The (110) surface of sinhalite (MgAlBO4) was studied in r2SCAN meta-GGA, where its surface energy γ equals 1.6 J m-2.
Within G0W0 from r2SCAN, MgZrO3 in R3c is found to have a minimum vertical gap from one-shot GW before the excitonic correction of 7.23 eV.
Within r2SCAN+rVV10, an YAlC(021) slab in Cmcm is found to have an E_vac − E_F of 3.0 eV.
WS2 in R3m was studied in full matrix elements in PBEsol, on HSE06's bands, where its mobility of electrons from a full-matrix-element calculation equals 1400 cm2/V·s and its full-matrix-element hole mobility equals 810 cm2/V·s.
a Mg6Au(110) slab in Cmcm was studied in r2SCAN meta-GGA, where its E_vac − E_F equals 3.6 eV.
Within perturbation theory (r2SCAN), BaH2 in Pnma is found to have an ε_inf specified in the AMSET settings of 3.9.
Within PBEsol with the coupling to phonons, Nb4SiC3 in P63/mmc is found to have a Sommerfeld coefficient of 13.46 mJ/(mol K²).
Within r2SCAN meta-GGA, PtSnO4 in I4_1md is found to have a lattice thermal conductivity κ_a at room temperature from r2SCAN BTE calculations of 16.66 W/m-K, a κ_lat,b (300 K, BTE, r2SCAN) of 16.66 W/m-K, a lattice thermal conductivity along the c axis at room temperature (BTE, r2SCAN) of 24.82 W/m-K, a κ-weighted median phonon MFP (r2SCAN, BTE, 300 K) of 58.7 nm, an average lattice thermal conductivity κ_L at room temperature without isotope scattering (Boltzmann transport equation, r2SCAN) of 19.69 W/m-K and a four-phonon contribution to the total scattering rate of heat-carrying phonons at room temperature (BTE, r2SCAN) of 16.1 %.
Zr3TlO in Pm-3m was studied in r2SCAN meta-GGA, where its total magnetic moment per atom equals 0.4 μ_B/atom.
Within derived from AMSET without the carriers' screening of phonons (r2SCAN's bands fitted to HSE06's, with spin-orbit coupling), and from the phonons' Boltzmann equation (r2SCAN), CaYO(BO3) in Pnma is found to have a dimensionless figure of merit at 900 K, optimised over electron concentration, with the phonon thermal conductivity scaled from 300 K of 0.073.
Within r2SCAN, of the electrons alone, at long wavelengths, BaCdO2 in Pnma is found to have a birefringence Δn of 0.023 and a real part of the refractive index of 2.157.
KSb2Se4 in P-1 (wavelength: 780, thickness: 2500, diameter: 30, bias: 5, gap: HSE06, bands: semilocal, hole mobility: 5, permittivity: 16) was studied in HSE06, with r2SCAN's spin-orbit correction (remark: with an input set by hand), where its computed photodiode band gap equals 1.59 eV.
Within r2SCAN meta-GGA, Sn3SiO8 in Immm is found to have an absolute ratio of negative- to positive-Grüneisen mode contributions to thermal expansion at room temperature, calculated with r²SCAN of 4 %, a fully quasi-harmonic mean linear thermal expansivity at room temperature computed with r2SCAN of 5.7 ×10⁻⁶ K⁻¹, a largest principal thermal expansion coefficient at room temperature calculated with r2SCAN of 8.7 ×10⁻⁶ K⁻¹, a lowest principal thermal expansivity at room temperature from r²SCAN of 1.8 ×10⁻⁶ K⁻¹ and a minimum axial CTE at room temperature (r2SCAN) of 1.8 ×10⁻⁶ K⁻¹.
Fe4Ge3As in Pm was studied in r2SCAN meta-GGA, where its calculated density equals 7.78 g/cm³, its decomposition energy ΔE_d (compound minus competing phases) equals 95 meV atom⁻¹, its energy of cohesion equals 4.12 eV per atom and its N(E_F) equals 0.49 per eV per atom.
Within r2SCAN+rVV10, SbTe5 in P2/m is found to have a calculated density of 6.64 g/cm³, a decomposition energy ΔE_d (compound minus competing phases) of 67 meV atom⁻¹, an energy of cohesion of 2.54 eV per atom and a N(E_F) of 0.46 per eV per atom.
Within DFT (PBEsol), YHf3N4 in R-3m is found to have a volume per atom of 12 Å^3/atom.